Computed values

compound	symmetry	case	theory	remark	result
MgSb2O	Pmna	-	r²SCAN	-	magnetization M 0.0 μB/atom
indium tellurate	P312, No. 149	temperature: 300	Boltzmann equation in PET-MAD, on a structure that the potential relaxed and DFT didn't	-	coherence fraction κ$_{C}$/κ$_{L}$ at 300 K (MLIP, BTE) 1.83 %; 4ph share of the total scattering rate of heat-carrying phonons at 300 K (phonon BTE with an ML potential) 3.8 %; thermal-conductivity-weighted median phonon mean free path at 300 K from the BTE with a machine-learning interatomic potential 50.7 nm; lattice thermal conductivity κ$_{a}$ at 300 K (Boltzmann transport, ML potential) 10.11 W/(m·K); κ$_{L}$ along b at 300 K (BTE, MLIP) 10.11 W/(m·K); lattice thermal conductivity along [001] at 300 K obtained by solving the BTE with MLIP force constants 8.86 W/(m·K)
Ti3NbMoC5	R3m	-	r²SCAN	-	theoretical density 6.28 g cm⁻³; decomposition energy ΔE$_{d}$ (compound minus competing phases) 58 meV/atom; atomisation energy per atom 7.15 eV/atom; total DOS at the Fermi energy 0.29 per eV per atom
BiSb$_{3}$I$_{2}$	C2/m, No. 12	-	HSE	without spin-orbit coupling	computed E$_{gap}$ 0.0 eV